Computed values

With PBE, we obtain for CeThN2 in R-3m a net magnetization of 0.00 μB per atom. Calculations on Lu2CdSe4 in Fd-3m with r2SCAN+rVV10 yield a net magnetization of 0.00 μB per atom. With r2SCAN, we obtain for MgSiO3 in #2 a net magnetization of 0.00 μB per atom. With r2SCAN, we obtain for Yb2Th3 in P-3m1 a net magnetization of 0.00 μB per atom. Calculations on K2Au in #140 with PBE yield a net magnetization of 0.00 μB per atom. Calculations on Ga2TeS2 in #109 with r2SCAN yield a net magnetization of 0.00 μB per atom. With HSE06+D3, we obtain for InOBr in #59 a net magnetization of 0.00 μB per atom. Calculations on TlBF4 in #141 with r2SCAN yield a net magnetization of 0.00 μB per atom. Calculations on CdI2-type GeI2 with r2SCAN+D4 yield a net magnetization of 0.00 μB per atom. Calculations on CsBeBN2 in #1 with r2SCAN+rVV10 yield a net magnetization of 0.00 μB per atom. Calculations on Au2Al in #225 with r2SCAN+rVV10 yield a net magnetization of 0.00 μB per atom. Calculations on ZrAs in #225 with r2SCAN+rVV10 yield a net magnetization of 0.00 μB per atom. Calculations on half-Heusler NbCoSb in #216 with PBEsol yield a net magnetization of 0.00 μB per atom. Calculations on ZrCuAl5 in #123 with r2SCAN yield a net magnetization of 0.00 μB per atom. Calculations on Zr5Ir3Si in #193 with r2SCAN yield a net magnetization of 0.00 μB per atom. Calculations on BaTa2O6 in #38 with r2SCAN yield a net magnetization of 0.00 μB per atom.